First-principles data

We ran GGA-PBEsol on AuCoSn2 (space group Imm2) (remark: doubtful: it includes the strain energy of another functional's geometry) and found that its E_form is -0.14 eV atom⁻¹.
When La2ScAlO6 (space group P4/mmm) is calculated with GGA-PBEsol, the conduction-band effective mass is 0.57 m₀.